DFT results

With r²SCAN, we obtain for triclinic Fe4YP10Se2 (P1) (far pair) a shortest Se–Se distance of 3.084 Å.